Ni2Co3Pd (space group P-6m2), -0.5% biaxial strain in the (11-20) plane by r²SCAN => unit cell dimension a 2.541 Å, unit cell dimension c 12.22 Å, density ρ 9.692 g/cc, average nearest-neighbor distance ⟨dNN⟩ 2.462 Å, shortest bond length from Co to its first coordination sphere 2.446 Å, largest Co–ligand distance in the first coordination shell 2.640 Å
tetragonal cobalt distannide (CoSn2) (space group I4/mcm, No. 140) by r²SCAN => electronic density of states near the Fermi level (within about 0.2 eV) 0.456 states/eV per atom, orientationally averaged unscreened plasma frequency 4.661 eV, Drude plasma frequency for light polarized in the basal plane 5.013 eV, c-axis Drude plasma frequency 3.860 eV, ρ × λ (directional average) 13.94 10⁻¹⁶ Ω m², product of resistivity and electron mean free path in the ab plane 12.13 10⁻¹⁶ Ω m²
tetragonal Au2 Ge1 Te4 Zn1 (space group I-4, No. 82) by GGA-PBEsol => E_f -0.1 eV/atom
Zr3NbGa2C2 (space group P3m1), on the lattice of Zr3NbAl2C2 by r²SCAN => phonon-limited basal-plane resistivity at 300 K 43.63 micro-ohm cm, c-axis ρe-ph at 300 K 75.59 micro-ohm cm, dimensionless electron–phonon coupling λel-ph 0.409, electronic MFP λe (T = 300 K) 5.527 nm
Zn4SSe2Te (space group Pmm2) by DFT-LDA => harmonic average of the effective mass of holes over crystal directions 0.227 m_e
orthorhombic Ag3 In2 Pd3 Pt3 Si1 (space group Cmm2, No. 35) by GGA-PBEsol => electronic density of states near the Fermi level (within about 0.4 eV) 0.332 states/eV per atom
orthorhombic As1 Au1 Li2 (space group Cmcm, No. 63) by r²SCAN => E_f -0.6 eV/atom
Ra2YPO6 (space group Fm-3m) by r²SCAN (remark: without LO-TO splitting) => maximum zone-center phonon frequency (no LO-TO splitting) 712 cm⁻¹